Simulation summary

Crystal  Symmetry  Functional  Heat of formation [eV per atom]
Cu₃Ir  R3̄m  DFT-r2SCAN  0.1
Al₃Au₆Ca  P1  DFT-r2SCAN  -0.5
AlCo₃O₆  C2/m  r2SCAN+U  -1.7
YMg14Ni  Amm2  DFT-r2SCAN  0.0
PtAgPS₂  Cmc2₁  DFT-r2SCAN  -0.4
Co₄Ag₃YO₁₂  Im3̄  r2SCAN+U  -1.2
EuVSi2O7  C2  r2SCAN+U  -3.0
CoBa₃N₂F  P4/mmm  DFT-r2SCAN  -1.3